- a-SiO2 (4.1 OH/nm²), reaction O-H* + MoO2Br2 → O-MoO2Br* + HBr at a full inhibitor layer of (dimethylamino)trimethylsilane (bound by SiMe3(NMe2) + H* → SiC3H9* + C2H7N; 2.8 per nm²), less one molecule per cell,, at a gas pressure of 10 Pa, in a 1.45 nm² simulation cell: transition-state theory on HSE06-D3(BJ)//r2SCAN+rVV10 (remark: not checked against measurements; one patch of a glass that a learned potential made; the slab has a lower form; with estimated vibrations) Arrhenius activation energy referenced to the adsorbed state at 400 °C 0.77 eV, log k (base 10, k in s⁻¹) for the surface reaction from the adsorbed state at 400 °C 6.9, log10(k_rev/s⁻¹) at 400 °C 8.6, −k_B d ln k_des/d(1/T) of the gaseous product at 400 °C 0.30 eV, log10(k_des/s⁻¹) of the gaseous product at 400 °C 12.4, log10 of the reaction probability at 400 °C -5.8